Computed values

* gas-phase reaction Sr(NEt2)2 → SrH(NEt2) + EtN=CHMe: transition-state theory on r2SCAN-D4//PBE0-D3(BJ) (remark: not checked against measurements; the saddle lies below the separated products) log10 k∞ (s⁻¹) at 200 °C 2.4